Calculated properties

At the vdW-DF-cx level, rutile ruthenium dioxide shows a spin moment of Ru of 0.00 μB.